[LDA] hexagonal NbS [P-6m2]: near-Fermi-level density of states (DOS, window half-width ≈ 0.4 eV) = 0.562 states/eV per atom
[r²SCAN] InAsO4 [Cmcm]: softest optical mode frequency at q = 0 (negative if unstable) = 92.40 1/cm, directionally averaged lattice thermal conductivity κ_L at 300 K = 10.09 W/(m K), isotropic average of the lattice thermal conductivity tensor at 300 K in the absence of isotopic disorder = 10.09 W/(m K)
[r²SCAN] rhombohedral Cd₃MgS₂Te₂ [R3m]: density = 4.783 g/cm^3, mean nearest-neighbor separation = 2.610 Å, unit cell dimension a = 4.375 Å, c-axis lattice parameter = 42.78 Å, first-shell ⟨d⟩ at the Mg site = 2.437 Å
[MACE-MPA-0 (machine-learned potential)] orthorhombic Li₂MgBr₄ [Cmmm]: volume = 24.5 Å³ per atom
[HSE06] AgBiF4 [I41/amd], +2.4% biaxial strain in the (001) plane (remark: without LO-TO splitting): maximum zone-center phonon frequency (no LO-TO splitting) = 414 1/cm
[GGA-PBEsol] rhombohedral NaIrS₂ [R3m] (remark: doubtful): average electronic part of the relative permittivity = 10.13, zero-frequency electronic refractive index (directional average) = 3.183
[LAK] cubic MgHfPd₂ [Fm-3m], +3% (111) biaxial strain, out-of-plane dimension fixed: calculated band gap = 0.00 eV
[SevenNet-0 (machine-learned potential)] trigonal InGeAlTe₃ [P3m1]: second-order elastic constant C44 = 20.11 GPa, Hill-averaged Poisson ratio = 0.276, isotropic aggregate V_P = 3.104 km/s, transverse elastic wave velocity in the polycrystal = 1.727 km/s, Debye temperature (elastic) = 185.3 K
[r²SCAN] In2SSe2 [Cc]: formation energy from the elements = -0.70 eV per atom
[GGA-PBEsol] monoclinic Sr₅N₂S₂ [C2/m]: Debye temperature (elastic) = 291.6 K
[vdW-DF2] BaPt3Ag2 [P6/mmm]: softest optical mode frequency at q = 0 (negative if unstable) = 22.02 1/cm
[GGA-PBEsol] tetragonal Ga₄AlAs₅ [I-4] (remark: doubtful): static dielectric constant κ = 14.8
[AM05] hexagonal Zn₃SeTe₂ [P6₃mc]: conduction-band effective mass = 0.10 m0
[SevenNet-l3i5 (machine-learned potential)] RbNa2AgS2 [Pnnm] (remark: doubtful: it relaxed to a cell whose proportions differ from the given one's by over 8%): volume = 29.0 Å³ per atom
[r²SCAN] wurtzite-kesterite Cu₂ZnSiS₄, +2% uniaxial deformation along [100]: strain energy per atom = 3.310 meV per atom, uniaxial normal stress (compression negative) = 2.950 GPa
[HSE06+BSE] tetragonal CsKH₂I₄ [I422], 1.5 GPa: lowest direct exciton binding energy = 0.694 eV, energy of the first bright exciton = 4.057 eV, n_BSE(589 nm) = 2.192
[r²SCAN] cubic ZrRu₂Si [Fm-3m]: unit cell dimension a = 6.180 Å, density = 9.045 g/cm^3, mean nearest-neighbor separation = 2.676 Å, shortest bond length from Ru to its first coordination sphere = 2.676 Å, longest center-to-vertex distance in the Ru coordination polyhedron = 2.676 Å
[GGA-PBEsol] 2H-SiC [P63mc], +3.6% shear strain between [11-20] and [1-100]: strain energy per atom = 8.220 meV per atom, shearing stress = 7.072 GPa
[r²SCAN] trigonal MoCu₂Au₂ [P-3m1]: near-Fermi-level density of states (DOS, window half-width ≈ 0.2 eV) = 0.496 states/eV per atom
[r²SCAN] NaZnAsO4 [I-4], -1% uniaxial strain along [100]: static dielectric constant κ = 6.5
[PET-OMAD-S (machine-learned potential)] Rb2LuGaBr6 [R-3]: formation energy from the elements = -1.58 eV per atom
[HSE06] tetragonal CuGaS₂ [P-4m2], in the unit cell of CuGaSe₂: calculated E_g^dir = 1.119 eV [observed: unstrained CuGaS2 (chalcopyrite, I-42d): band gap 2.4 eV (direct)]
[GGA-PBEsol] tetragonal Pb₅S₄Te [I-4m2] (remark: without LO-TO splitting): maximum zone-center phonon frequency (no LO-TO splitting) = 213 1/cm
[HSE06] cubic MgMo₂O₄ [Fd-3m], 9 GPa: volume = 10.5 Å³ per atom
[BEEF-vdW] tetragonal La₂TaNb₃Ru₆ [I4mm] (remark: doubtful: the cell and its end members may not have kept one structure): energy relative to the composition-weighted average of LaNb₂Ru₃ and LaTa₂Ru₃ in their P4/mmm forms = 0.067 meV per atom
[AK13] trigonal Sr₃Ti₂PbO₉ [P-3m1]: average electronic part of the relative permittivity = 5.182, zero-frequency electronic refractive index (directional average) = 2.276, n_e − n_o = -0.011
[r²SCAN] Ta4CP [C2/m]: formation energy from the elements = -0.47 eV per atom
[r²SCAN] tetragonal Mg₂SeTe [P4/mmm]: formation energy from the elements = -1.16 eV per atom
[GGA-PBEsol] MgCdZn2O4 [Cmmm]: volume = 10.5 Å³ per atom
[r2SCANh] α-cristobalite SiO₂ [P4₁2₁2], biaxial ε_∥ = +2%, (100) plane: calculated band gap = 7.05 eV [observed: unstrained SiO2 (quartz, P3121): band gap 9.0 eV (approximate)]
[PET-OMat-S (machine-learned potential)] NiAs-type IrSn, 1.5 GPa (remark: without LO-TO splitting): maximum zone-center phonon frequency (no LO-TO splitting) = 173 1/cm
[LDA] trigonal WReS₃Te [P3m1]: near-Fermi-level density of states (DOS, window half-width ≈ 0.2 eV) = 0.384 states/eV per atom